DFT results

Substitutional Li on the Cu site (Li_Cu) in rhombohedral CuPt3Ca2 [R-3m, No. 166] (site fraction 1/4) was studied in HSE06, where its substitutional energy equals -0.29 eV.
Within SG4, orthorhombic Al2Ti (010) [Pmmn, No. 59] (thickness t = 5.6 Å) (remark: doubtful: it includes the strain energy of another functional's geometry) is found to have a surface energy σ of 1.76 J/m².
Within r2SCAN, substitutional F on the S site (F_S) (next to 2 Hf) in orthorhombic HfSr2S4 [Pbam, No. 55] (site fraction 1/16) (remark: doubtful) is found to have a total spin moment m_s of the cell of 0.333 μB and a largest local spin magnetic moment μ_spin of 0.047 μB.
A (11-20)-oriented film of PtY2Te (ca. 10 Å thick, in the ordered crystal's own setting, outermost Pt sites occupied by Sn) was studied in HSEsol+SOC, where its mean density of states in a window of roughly ±0.2 eV centred on E_F equals 0.423 states/eV per atom.
Within PBEsol, the (11-20) surface of LiCeCu2P2 [P-3m1] (4.0 Å film) is found to have a vacuum work function of 3.23 eV.
Within vdW-DF-C09, orthorhombic HfCa2O4 (100) [Pbam, No. 55] (thickness t = 11.4 Å) is found to have an IP of 5.52 eV.
Within PBEsol, orthorhombic Au10MoRe [Imm2, No. 44] is found to have a mean density of states in a window of roughly ±0.4 eV centred on E_F of 0.692 states/eV per atom, a spin polarization ratio near the Fermi energy of 5.93 %, a maximum zone-centre vibrational frequency of the computational cell of 182.3 cm-1, a largest local spin magnetic moment μ_spin of 0.826 μB and an enthalpy of mixing ΔH_mix from the P-62m end members MoAu5 and ReAu5 of -0.890 meV/atom.
Within PET-OMat-S (machine-learned potential), Rb2AgCoCl6 [P-3m1] is found to have a G_H of 3.31 GPa, a Hill-averaged Young's modulus of 8.89 GPa, a c11 of 20.02 GPa, a c12 of 6.18 GPa, a c13 of 0.75 GPa and a c33 of 31.03 GPa.
Substitutional Rh on the Os site (Rh_Os) in rhombohedral OsLi4H6 [R-3c, No. 167] (site fraction 1/4) was studied in r2SCAN+SOC (remark: doubtful), where its total spin moment m_s of the cell equals 0.394 μB, its largest local spin magnetic moment μ_spin equals 0.143 μB and its maximum magnitude of the site-projected orbital moment equals 0.002 μB.
Within r2SCAN, orthorhombic Al4Np (100) [Imma, No. 74] (thickness t = 4.4 Å) (remark: not the ground state; doubtful) is found to have a total magnetic moment per atom of 0.92 μ_B/atom.
A (001)-oriented film of Pd2Ti (about 9 Å thick, with platinum in place of the outermost palladium) was studied in r2SCAN, where its mean density of states in a window of roughly ±0.2 eV centred on E_F equals 1.072 states/eV per atom.
Within r2SCAN, tetragonal InAu2Pd (100) [I-4m2, No. 119] (thickness t = 4.1 Å) is found to have an average nearest-neighbor distance of 2.811 Å, a vertical distance between the film's topmost and bottommost nuclei of 2.254 Å and a minimum interatomic distance of 2.788 Å.